Simulation summary

[DFT-LDA] W2Mo (P-3m1), (10-10) surface, 15.4 Å film: work function = 4.59 eV
[r2SCAN meta-GGA] Si2 Ta1 Ti1, film, in (100) orientation,, ≈10-Å-thick layer, indices in the ordered crystal's lattice basis: work function = 4.05 eV